rhombohedral BaAl2ZrO6 (space group R32)
functional: r2SCAN+D3(BJ)-ATM
calculated band gap: 3.54 eV

orthorhombic ErGdIr2Ge4 (space group Immm)
functional: PBE+U
ΔHf: -0.77 eV atom⁻¹

tetragonal RuAl2 (space group I4/mmm)
functional: GGA-PBE
lowest ω_opt(Γ) (< 0 if imaginary): 252.8 cm⁻¹

monoclinic Sn2GeSiO8 (space group P2/m), (001) plane strained biaxially by +3%
functional: GGA-PBEsol
CBM effective mass: 0.21 m0